First-principles data

According to r2SCAN+rVV10, NbTe2 (No. 194) has a G of 22 GPa and a Young's modulus of 54 GPa.
According to r²SCAN, Mg9NiAg6 (Pm-3m) has a G of 28 GPa and a Young's modulus of 75 GPa.
According to r²SCAN, CoRhGeO5 (P21/c) (no spin) has a G of 133 GPa and a Young's modulus of 336 GPa.
According to r²SCAN, MoRe3Al2 (P4mm) has a G of 137 GPa and a Young's modulus of 349 GPa.
At the r²SCAN level, Sc4O5 (No. 87) shows a G of 104 GPa and a Young's modulus of 259 GPa.
According to r²SCAN, AlV2O4 (No. 51) has a G of 90 GPa and a Young's modulus of 232 GPa.
According to r2SCAN+rVV10, Rb2BaSi2Te2O12 (R-3) has a G of 52 GPa and a Young's modulus of 132 GPa.
According to r2SCAN+rVV10, Pt12AlSn11Te12 (No. 1) has a G of 54 GPa and a Young's modulus of 140 GPa.
According to r²SCAN, TiCdAl2As4 (I-4) has a G of 22 GPa and a Young's modulus of 61 GPa.
According to r2SCAN+rVV10, CsHf8GaSi5Te2 (No. 38) has a G of 59 GPa and a Young's modulus of 147 GPa.
According to r²SCAN, ZnSi2N2 (No. 61) has a G of 40 GPa and a Young's modulus of 91 GPa.
According to r2SCAN+rVV10, NaLiGe2N2 (No. 194) has a G of 45 GPa and a Young's modulus of 115 GPa.
At the r²SCAN level, Y3AsS3 (No. 221) shows a G of 52 GPa and a Young's modulus of 128 GPa.
According to r2SCAN+rVV10, NaZn3GaSe5 (P212121) has a G of 27 GPa and a Young's modulus of 68 GPa.
According to r²SCAN, Y3Ni25 (No. 164) has a G of 81 GPa and a Young's modulus of 210 GPa.
At the PBEsol level, BaThW4Si4C2 (No. 123) shows a G of 114 GPa and a Young's modulus of 280 GPa.
According to r²SCAN, Sr2Zr3N5 (No. 166) has a G of 126 GPa and a Young's modulus of 306 GPa.
At the r²SCAN level, ZnIn2Se2S2 (No. 216) shows a G of 28 GPa and a Young's modulus of 75 GPa.
According to r2SCAN+U, VO (No. 63) has a G of 108 GPa and a Young's modulus of 272 GPa.
According to r²SCAN, Ca3Y2GeS4 (No. 12) has a G of 48 GPa and a Young's modulus of 116 GPa.
At the r²SCAN level, Ti3O4 (No. 139) shows a G of 119 GPa and a Young's modulus of 306 GPa.
At the r²SCAN level, La2AcNi6B6C3 (No. 71) shows a G of 70 GPa and a Young's modulus of 184 GPa.
At the r²SCAN level, TiW2Co9 (No. 166) shows a G of 128 GPa and a Young's modulus of 330 GPa.
At the r2SCAN+U+rVV10 level, Fe2Cr3O12 (No. 148) shows a G of 22 GPa and a Young's modulus of 53 GPa.
According to r²SCAN, Pt10As3Te17 (No. 8) has a G of 29 GPa and a Young's modulus of 71 GPa.
According to r2SCAN+U, Gd8V7O24 (No. 2) has a G of 83 GPa and a Young's modulus of 215 GPa.
According to r2SCAN+D4, SiTeS (No. 2) has a G of 7 GPa and a Young's modulus of 19 GPa.
According to r²SCAN, Ga7TcSi8O28 (No. 1) has a G of 68 GPa and a Young's modulus of 172 GPa.
According to r²SCAN, InGa15As16 (No. 156) has a G of 45 GPa and a Young's modulus of 112 GPa.
At the r2SCAN+U level, LiGeVO4 (No. 74) shows a G of 82 GPa and a Young's modulus of 212 GPa.
At the r2SCAN+rVV10 level, AgAu2TaTe4 (No. 156) shows a G of 19 GPa and a Young's modulus of 53 GPa.
At the r²SCAN level, Ti2FeCo3GaGe (P4/nmm) shows a G of 109 GPa and a Young's modulus of 271 GPa.